Computed values

At the PET-MAD-S 1.6 (machine-learned potential) level, monoclinic C3Ge2Sn7 (space group No. 8) shows an energy of formation of 0.61 eV per atom.
At the r2SCAN level, orthorhombic Ir5Ni (space group No. 65) (-1% biaxial strain in the (001) plane) shows a volume of 13.6 Å³ per atom.
According to PBE0, SrPbHf2O6 (space group Pmma) (Pmma order with 33% unlike pairs) has a median energy of the optical transitions of 9.368 eV.
At the optB88-vdW level, monoclinic mercury(I) azide (HgN3) (space group No. 14) (at 1.5 GPa) shows a mean electron mass of 1.52 electron masses.